formula & symmetry & system & theory & remark & result \\
\hline
CsCl-type RuSi & Pm-3m & +2.25% shear strain between [110] and [001] & DFT (r2SCAN) & - & electronic density of states near the Fermi level (within about 0.2 eV) 0.098 states/eV per atom; ΔE vs. the undeformed cell 1.669 meV per atom; shear stress σ_s 1.988 GPa \\
magnesium scandium selenide & #121 & - & r²SCAN+D3(BJ)-ATM & - & directional harmonic mean hole mass ⟨1/m_h*⟩⁻¹ 1.708 m0 \\
Ga2AgLiS4 & #121 & +2.4% biaxial strain in the (001) plane, other dimensions held & HISS & - & theoretical bandgap energy 2.94 eV \\
In2CuPSe2 & #119 & - & r²SCAN+D3(BJ)-ATM & - & volume 24.7 A^3/atom \\
Nb6RhPt & Pm-3 & - & SG4 & - & bulk modulus B_0 222 GPa \\
BS & Fmm2 & - & PBEsol+D3(BJ) & - & volume 13.1 A^3/atom \\
Al3In2N4Sb & #160 & - & SevenNet-l3i5 (machine-learned potential) & doubtful: it relaxed to a cell whose proportions differ from the given one's by over 8% & G_H 37.43 GPa; VRH-averaged elastic modulus E 99.35 GPa; elastic modulus C11 156.6 GPa; elastic modulus C12 66.60 GPa; elastic modulus C13 57.52 GPa; elastic modulus C33 187.7 GPa \\
SnCaBaO4 & #63 & - & hybrid DFT (HSE06) & - & ΔE_f -2.35 eV/atom \\
Heusler Ru2TiSi & - & - & DFT-PBEsol & - & bulk modulus B_0 268 GPa \\
Na2CsF3 & #71 & - & DD-RSH-CAM+SOC & - & theoretical bandgap energy 11.76 eV \\
Cs4BaSr3Bi4 & I-42m & - & DFT-PBEsol & - & aggregate shear-wave velocity V_S 1.131 km/s; Debye temperature (elastic) 102.4 K \\
In2PtLi & #225 & - & DFT-PBEsol & without LO-TO splitting & maximum zone-center phonon frequency (no LO-TO splitting) 306 cm^-1 \\
calcite-type GaBO3 & R-3c & -1.6% uniaxial strain along [0001] & DFT-PBEsol & - & theoretical smallest direct gap 4.254 eV \\
CaSrGe & #216 & - & PET-OMat-S (machine-learned potential) & - & longitudinal acoustic velocity (polycrystalline average) 4.186 km/s; aggregate shear-wave velocity V_S 2.416 km/s; Debye temperature (elastic) 245.2 K \\
AlBN2 & #160 & +2.25% shear strain between [1-100] and [0001] & G0W0+BSE & - & 589 nm refractive index with excitonic contributions included 2.233 \\
vacancy-ordered double perovskite Cs2ZrBr6 & Fm-3m & - & LAK & - & volume 36.3 A^3/atom \\